- Sn₂PbSrO₆ (P4/mmm, No. 123): DFT (PBEsol) stiffness matrix element C33 301.9 GPa, stiffness matrix element C44 81.46 GPa, Poisson's ratio from the Hill-averaged bulk and shear moduli 0.263, aggregate compressional wave velocity V_P 6.018 km s⁻¹, speed of sound (shear waves, polycrystal) 3.414 km s⁻¹, elastic-constant Debye temperature T_D 475.3 K
- WNaO₃ (Pm3̄m, No. 221): DFT (LDA) unit cell dimension a 3.835 angstrom, crystallographic density D_x 7.503 g/cm³, mean nearest-neighbour distance 2.076 angstrom [expt.: a = 3.862 Å (perovskite, cubic or pseudocubic perovskite cell)]
- Pd₂SrAs₂ (I4/mmm, No. 139), 8 GPa: DFT (LDA) lowest optical-branch frequency at the BZ center (negative for an imaginary mode) 54.81 cm-1
- NiAuZn2Ge2 (R3m): DFT (PBE) mean atomic volume 17.4 Å3/atom